Computed values

r2SCAN + spin-orbit coupling run on SnAu₂S₃ [Cmc2₁, No. 36], n-type conduction finished: Seebeck coefficient at 900 K and a carrier concentration of 1e+18 cm⁻³ = -685 uV/K, Seebeck coefficient at 900 K and a carrier concentration of 1e+19 cm⁻³ = -489 uV/K, Seebeck coefficient at 900 K and a carrier concentration of 1e+20 cm⁻³ = -293 uV/K, Seebeck coefficient at 900 K and a carrier concentration of 1e+21 cm⁻³ = -112 uV/K
r2SCAN + spin-orbit coupling run on HgCsBr₃ [P3₁21, No. 152] finished: undoped a-axis Seebeck coefficient at 900 K = -673 uV/K, intrinsic Seebeck coefficient along the c axis at 900 K = -745 uV/K
r²SCAN run on NiFe₁₅ [Pm3̄m, No. 221] finished: dω/dP of the highest-frequency phonon = 3.4 cm-1/GPa, mode Grüneisen parameter γ(ω_max) = 2.18, minimum phonon Gruneisen parameter with a low-frequency cutoff of 50 cm-1 = 1.2, bulk modulus B = 199 GPa
r2SCAN + spin-orbit coupling run on Ba₂P₇Br [P2₁/m, No. 11], p-type conduction finished: Seebeck coefficient at 900 K and a carrier concentration of 1e+18 cm⁻³ = 689 uV/K, Seebeck coefficient at 900 K and a carrier concentration of 1e+19 cm⁻³ = 491 uV/K, Seebeck coefficient at 900 K and a carrier concentration of 1e+20 cm⁻³ = 294 uV/K, Seebeck coefficient at 900 K and a carrier concentration of 1e+21 cm⁻³ = 105 uV/K
r2SCAN + spin-orbit coupling run on AuGeAs [C2, No. 5], n-type conduction (remark: The undoped crystal's own electrons and holes change the coefficient by 10 μV/K or more up to 10¹⁹ per cm³ at 600 K and up to 10²⁰ at 900 K, and the second set's often at heavier doping and lower temperature too. Those values hang on the gap, and on giving electrons and holes the same relaxation time. r2SCAN usually makes a gap too narrow. HSE06 gives these bands a gap of 0.46 eV) finished: peak thermoelectric power factor per relaxation time at room temperature = 18 ×10¹⁰ W/(m K² s), peak thermoelectric power factor per relaxation time at 600 K = 54 ×10¹⁰ W/(m K² s), peak thermoelectric power factor per relaxation time at 900 K = 91 ×10¹⁰ W/(m K² s)
r2SCAN+rVV10 run on BiSiTe3 [R-3] finished: dω/dP of the highest-frequency phonon = 3.3 cm-1/GPa, mode Grüneisen parameter γ(ω_max) = 0.14, minimum phonon Gruneisen parameter with a low-frequency cutoff of 50 cm-1 = 0.1, bulk modulus B = 21 GPa
r²SCAN run on Ga₂MgTeSe₃ [P1, No. 1] finished: powder SHG coefficient = 30.7 pm/V, maximum second-order NLO coefficient d for co-polarized fundamental and SH waves = 48.6 pm/V, Miller's delta = 0.196 pm/V
r2SCAN+U run on Mo₅O₁₂F₃ [P1, No. 1] finished: E_f = -2.08 eV per atom
r2SCAN+U run on FeYTeO₆ [P3̄1c, No. 163] finished: root-mean-square displacement of Y along one axis at 0 K = 0.036 Å, root-mean-square displacement of Fe along one axis at 0 K = 0.039 Å, root-mean-square displacement of Te along one axis at 0 K = 0.028 Å, root-mean-square displacement of O along one axis at 0 K = 0.054 Å
r²SCAN run on Nd₂SiO₄Se [Pbcm, No. 57], temperature: 300 K finished: lattice thermal conductivity κL in the a direction = 2.3 W m-1 K-1, lattice thermal conductivity κl in the b direction = 3.2 W m-1 K-1, κL along c = 2.1 W m-1 K-1
r²SCAN run on PtK₂F₆ [P3̄m1, No. 164] finished: rms displacement of K along c at 298 K = 0.142 Å, rms vibrational amplitude of potassium in a direction perpendicular to c at 298 K = 0.135 Å, rms displacement of Pt along c at 298 K = 0.112 Å, rms vibrational amplitude of platinum in a direction perpendicular to c at 298 K = 0.095 Å, rms displacement of F along c at 298 K = 0.148 Å, rms vibrational amplitude of fluorine in a direction perpendicular to c at 298 K = 0.142 Å
r²SCAN run on Zn₂MgBaF₈ [P1̄, No. 2] (remark: without LO-TO splitting) finished: ω_max(Γ) = 508 cm^-1